{"formula": "gaseous InCl2(iPr-amd)", "case": "name: dichloro(N,N'-diisopropylacetamidinato)indium", "xc": "PBE0-D3(BJ)//ωB97X-D3(BJ)", "remark": "not checked against measurements", "vertical ionization energy [eV]": 8.07, "adiabatic ionization energy [eV]": 7.72, "adiabatic electron affinity [eV]": 1.06, "anion vertical detachment energy [eV]": 2.35}